First-principles data

Task: estimate the RPBE + defect scattering theory result for the point defect Cl_i in rhodium silicide (Rh2Si) (space group #62) (remark: not checked against measurements; a host atom left its site as it relaxed).
Answer: average residual resistivity per at.% over crystal directions, dilute limit 80.1 μΩ cm per at.%

Q: What does HSE06 on r2SCAN geometries give for an O atom (bonded to 1 In and 3 Zn; 3.71 Å from the defect) at interstitial H (charge -1; as H on metal; nearest metals Zn at 1.7 Å, Zn at 1.8 Å, Zn at 2.5 Å, Zn at 2.6 Å and Zn at 3.0 Å) in amorphous In-Zn-O with In:Zn = 1:3 (remark: such values missed their lab check; a learned potential made the glass; usually not the lowest form at this charge; includes a lasting rearrangement of the glass)?
A: The C_Q (e²qQ/h) of ¹⁷O is 1.91 MHz.

Q: What does r2SCAN + a wind-force scattering model give for the hop of a single Al impurity into an adjacent Cu vacancy in Cu (space group #225) (hop length 2.53 Å, hop vector (0, 0.5, 0.5) in units of the lattice vectors a, b, c) (remark: this method missed its lab check)?
A: The electron-wind coefficient K = Z*_wind ρ for current along the jump (negative for a push along the electron flow) is -116 μΩ·cm.

Q: What does ωB97M-V//ωB97X-D3(BJ) give for the association complex formed by ScCl3 and SiH(CH3)3 in the gas phase before they exchange ligands to yield ScHCl2 and SiCl(CH3)3 (spin multiplicity 1) (remark: not checked against measurements)?
A: The enthalpy change from the free reactants at 298 K is -73.2 kJ/mol.

Task: estimate the HSE06 on r2SCAN+rVV10 geometries result for a stack of α-In2Se3-type In2S3 (fourfold side down), α-In2Se3-type In2S3 (fourfold side up) and α-In2Se3-type In2S3 (fourfold side down) (bottom to top) in AbBcA BaCcB CaAbC stacking (sites lettered from the bottom, anions in capitals) (remark: not checked against measurements).
Answer: valence band maximum with respect to the top-side vacuum level, at 0.39 of the Γ→K distance -7.668 eV, proportion of the valence-band-edge state localised in layer 1 from the bottom 50 %, proportion of the valence-band-edge state localised in layer 2 from the bottom 50 %, proportion of the valence-band-edge state localised in layer 3 from the bottom 0.00 %, E_C(Γ) − E_vac,top -5.893 eV and contribution of layer 1 from the bottom to the conduction band minimum 9 %

Task: estimate the HSE06 ΔSCF on r2SCAN+rVV10 geometries result for a Zn atom (bonded to 2 C, and to O of the surface) of intact adsorbed ZnMe2 on hydroxylated α-Al2O3(0001) surface with 15.3 bridging OH groups per nm² (0.73 nm⁻² coverage) (remark: not checked against measurements).
Answer: core-level Zn 2p3/2 binding-energy shift (relative to Zn bonded to 2 C in gaseous ZnMe2) -2.45 eV

Q: What does PBEsol on rescaled r2SCAN geometries give for a freestanding (110) thin film (t = 1.13 nm) of cobalt silicide (CoSi2) (space group #225) (thickness 6 ML, temperature 300 K, current direction [001]) (remark: not checked against measurements)?
A: The ballistic conductance per unit width G/W is 5.57 G₀/nm, the Sharvin conductance per unit cross section G_Sh/A is 0.383 ×10¹⁵ S/m², the ballistic conductance per area normalized to the bulk value is 0.475 and the (σ/τ)/(σ/τ)_bulk at equal constant τ is 0.215.

Task: estimate the r2SCAN on PBEsol geometries result for randomly distributed substitutional Cl on N sites in zirconium nitride (ZrN) (space group #225) (6% of N sites, equivalent to 2.9 per 100 total lattice sites).
Answer: Fermi-level DOS per atom 0.33 states/(eV atom)

Task: estimate the r2SCAN+rVV10 result for polar orthorhombic (Pca21) Hf0.5Zr0.5O2 with Fe on 12.5% of the cation sites and compensating vacancies on 3.12% of the O sites (0 GPa, Hf14Zr14Fe4O62 quasirandom supercell, single configuration) (remark: not checked against measurements).
Answer: a 5.244 Å, cell parameter b 5.020 Å and unit-cell edge c 5.062 Å

Q: What does r2SCAN+rVV10 give for the reaction C2H2N3* + H2 → triazole + H* at a full inhibitor layer of 1,2,4-triazole (bound by triazole + NH2* → C2H2N3* + NH3; 3.4 per nm²) on amorphous Si3N4 with surface densities of 4.3 NH2 and 4.3 NH per nm² (supercell area of 1.16 nm²) (remark: one patch of a glass that a learned potential made; the slab has a lower form)?
A: The q_B(reacting Si, TS) from Bader charge analysis is 3.08 e and the q_B(reacting N, TS) from Bader charge analysis is -0.85 e.

Q: What does G0W0@r2SCAN + r2SCAN relaxation energies give for the point defect Ge_Hf in ordered Hf0.5Zr0.5O2 (space group #2) (ordered phase of the alloy) (remark: the host's gap may be too narrow; the carriers probably lie mostly on the host's atoms; not converged with the cell's size; not checked against measurements)?
A: The (0/2−) thermodynamic transition level above the valence band edge is 3.93 eV.

Task: estimate the a mean-field microkinetic model on RPBE//rev-vdW-DF2 (worse than guessing on published processes) result for MoF5/SiH3N(CH3)2 thermal ALD of Mo3Si (MoF5 dosed first) on Si-terminated Mo3Si(110) (doses: 10 Pa for 2 s then 100 Pa for 10 s, with 5 s purges) (remark: this model missed its lab check; growth from the precursor alone may be false; some by-products' volatility is assumed; saturation is unsure, as dense layers rebuild the surface; no growth of Mo3Si; that may be false, as this functional puts deposition too far uphill; the amount may depend on the film's assumed reach).
Answer: net Mo GPC at 100 °C 0.00 atoms/nm² and net Si GPC at 100 °C 0.00 atoms/nm²

Q: What does PBEsol on HSE06 geometries give for Au on Si's site in diamond cubic Si (space group Fd-3m) (charge 0, spin 1/2, about C1 symmetry, nucleus: Si with 3 Si at 2.33 to 2.36 Å and 1 Au at 2.44 Å, with the most spin) (remark: not the lowest state that a search found; the ground state is unsure)?
A: The Voronoi atomic spin population ρ is 0.157 electrons.

Q: What does HSE06 give for the point defect V_Ge in diamond-cubic Ge (at the measured lattice, charge -1, spin 1/2, about Cs symmetry, nucleus: Ge with 4 Ge at 2.45 to 2.49 Å, 2.49 Å from the atom with the most spin) (remark: probably depends on the cell's size; sensitive to the k-mesh)?
A: The Voronoi atomic spin population ρ is 0.034 electrons, the net s-electron spin within the atom's projector augmented-wave sphere is 0.003 electrons, the l = 1 component of the spin population in the atom's PAW sphere is 0.011 electrons and the integrated d spin density inside the atomic PAW sphere is 0.003 electrons.

Task: estimate the PBEsol ΔSCF on r2SCAN+rVV10 geometries result for an N atom (in C6H19AlN3; bonded to H, 2 C and Al; donating an H bond to O) of reacted Al(NMe2)3 (turned into C6H19AlN3 (with H from the slab, on O)) on (101)-oriented α-cristobalite SiO2 with a single-silanol surface concentration of 4.9 × 10¹⁴ cm⁻² (0.61 nm⁻² coverage) (remark: not checked against measurements; other products may be lower).
Answer: shift in nitrogen 1s binding energy from that of N bonded to 2 C and Al in vapor-phase tris(dimethylamino)aluminum (TDMAA) 2.80 eV

Q: What does r2SCAN+rVV10 on rescaled r2SCAN geometries give for Cl bound to the Rh vacancy in RhAl intermetallic (space group #221) (8 Al and 5 Rh around the Cl atom, energy to form the vacancy counted, Cl2 gas as the Cl source, removed Rh placed in a pure Rh reservoir) (remark: not checked against measurements)?
A: The E_sol (no ZPE) is 4.69 eV and the solution energy including r2SCAN zero-point energy is 4.70 eV.

Task: estimate the r²SCAN result for an H atom (of a hydroxyl; nearest O at 0.988 and 1.65 Å; its O has Ga at 1.92 Å (which has 5 O), Zn at 1.94 Å (5 O)) at an O vacancy holding two H (charge +2; as one H on metal and a hydroxyl; the missing O was bonded to 2 In and 1 Ga; nearest metals In at 2.1 Å, In at 2.4 Å, Ga at 2.4 Å, Ga at 3.2 Å and Zn at 3.5 Å) in a-In–Ga–Zn–O with cation ratio In:Ga:Zn = 3:1:2 (remark: such values missed their lab check, which had only other elements; a learned potential made the glass).
Answer: ²H C_Q 0.214 MHz and η_Q 0.02

Q: What does PBEsol give for P interstitial migration in hafnium oxide (HfO2) (space group #29) (path: the lowest for long-range travel along one line, charge -1) (remark: a rival form or path lies close; not checked against measurements)?
A: The volume of migration, defined as +∂E_m/∂p is -2.0 Å3, the strain derivative of the migration barrier for biaxial strain in the (001) plane (tensile positive) is 127 meV/% and the strain derivative of the migration barrier for uniaxial stress along [100] (tensile strain positive) is 45 meV/%.

Q: What does HSE06 + transition-state theory with r2SCAN prefactors give for oxygen vacancy in amorphous indium–gallium–zinc oxide (In:Ga:Zn atomic ratio 2:1:2) (average of all samples) (remark: a learned potential made the glass; not checked against measurements)?
A: The activation energy for defect diffusion (charge +2, 100–400 °C) is 1.39 eV.

Task: estimate the rev-vdW-DF2 result for the reaction Si3H8* → SiH3SiHSiH3* + H* on Co/Si-terminated CoSi(100) (remark: this method missed its lab check; an adsorbate has partly split; it probably has a faster way to split; no saddle was found on the path).
Answer: energy of the highest point on the proposed path relative to the adsorbed reactant 0.29 eV

Task: estimate the HSE06 result for interstitial N in a stack of orthorhombic Hf0.5Zr0.5O2 between TiN(111) electrodes (1.4 Å from the outermost atomic plane of the electrode at interface 1, 6.3×10¹³ cm⁻²) (remark: one site in one model; run without spin; not checked against measurements).
Answer: formation energy at the Fermi energy of the electrode, using the N2 molecule as the chemical potential reference -3.72 eV

Q: What does HSE06 give for wurtzite AlN alloyed with Be and Hf at 16.7% and 16.7% of the cation sites, respectively (0 GPa, Al32Be8Hf8N48 quasirandom supercell, single configuration)?
A: The stiffened longitudinal acoustic velocity along c is 7.99 km s⁻¹.

Q: What does optB88-vdW on rev-vdW-DF2 geometries give for an ordered monolayer of the phosphonic acid C12H11O3P (R-PO(OH)2 → RPO3H* + H*, R = biphenyl-4-yl, H* on a surface anion) on clean TiO2 anatase (101) (packing density 3.45 molecules/nm², 2 per supercell) (remark: this kind of calculation missed its lab check; such changes were mostly too negative)?
A: The work function shift ΔΦ on coating (vacuum-level step, excluding band bending) is -1.62 eV.

Task: estimate the RPBE//rev-vdW-DF2 result for MoOF3 adsorbed on Mo(321) (remark: the same calculation in rev-vdW-DF2 missed its lab check on binding energies).
Answer: adsorption free energy in the harmonic approximation at 200 °C and 10 Pa -1.97 eV, adsorption free energy in the harmonic approximation at 300 °C and 10 Pa -1.65 eV and adsorption free energy in the harmonic approximation at 400 °C and 10 Pa -1.33 eV